Computed values

* AlTaO4 (space group Cmmm): GGA-PBEsol calculated band gap E_g 1.8 eV
* Sr2PtAl (space group R3m), uniaxial strain ε = -1% along [11-20]: HISS calculated band gap E_g 0.0 eV
* Mg2CdZnO4 (space group P-4m2), (001) biaxial strain, ε = +2%: sX-LDA calculated band gap E_g 2.8 eV
* Ti2ZrMo2 (space group R-3m): HSE calculated band gap E_g 0.0 eV
* Zr3Ga5 (space group Pmmm), on the lattice of Ti3Ga5: BLYP calculated band gap E_g 0.0 eV
* MgCd3S3Se (space group P3m1), at 2 GPa: HSE calculated band gap E_g 2.1 eV
* MgZn2SSe2 (space group P3m1), lattice fixed to that of MgCd2SSe2: WC calculated band gap E_g 0.2 eV
* tetragonal lead titanate: TPSSh calculated band gap E_g 2.6 eV
* As5P3 (space group P3m1): rev-vdW-DF2 calculated band gap E_g 0.0 eV
* BaCa2ZnO4 (space group Cmmm): GGA-PBEsol calculated band gap E_g 2.1 eV
* MgCdZn4Se2Te4 (space group C222), shear strain of +3.6% between the [100] and [010] directions: DD-RSH-CAM calculated band gap E_g 2.3 eV
* SrPbNb2O8 (space group C2/m): HSE calculated band gap E_g 4.2 eV
* wurtz-stannite copper zinc silicon sulfide, external pressure of 2.5 GPa: r²SCAN calculated band gap E_g 1.9 eV; vs expt.: Cu2ZnSiS4 (orthorhombic, wurtzite-derived, Pmn21) at ambient pressure: band gap 3.04 eV
* ordered Al0.5In0.5Se2 (space group C2/m): PBEsol+D3(BJ) calculated band gap E_g 0.3 eV
* InGa3P2Sb2 (space group P3m1), lattice fixed to that of InAl3P2Sb2: r²SCAN calculated band gap E_g 0.0 eV
* lithium gallium telluride (space group P-4m2): PBE0 calculated band gap E_g 2.1 eV; vs expt.: LiGaTe2 (chalcopyrite, I-42d): band gap 2.41 eV (single crystal, 298 K)
* beryllium selenide (space group P4/nmm), uniaxial strain ε = +1% along [100]: HISS calculated band gap E_g 3.9 eV; vs expt.: unstrained BeSe (adamantine, F-43m): band gap 4.3 eV (300 K)
* Na3LiH4Te4 (space group P1): r²SCAN (remark: doubtful) calculated band gap E_g 3.0 eV
* Y3BiO7 (space group Cmcm): GGA-PBEsol calculated band gap E_g 1.4 eV
* VRu2 (space group Immm), lattice fixed to that of VNi2: r²SCAN calculated band gap E_g 0.0 eV
* AsSe2S3F (space group P1): evGW0@r2SCAN calculated band gap E_g 2.1 eV
* C2ClNO (space group P-1), external pressure of 6 GPa: HSE06+D3(BJ) calculated band gap E_g 4.2 eV
* ZrZn2 (space group P63/mmc): optB86b-vdW calculated band gap E_g 0.0 eV; vs expt.: ZrZn2 (cubic Laves, MgCu2 type, Fd-3m): band gap 0 eV (a metal, no gap)
* HfThSi2O8 (space group I-4m2): r²SCAN calculated band gap E_g 5.2 eV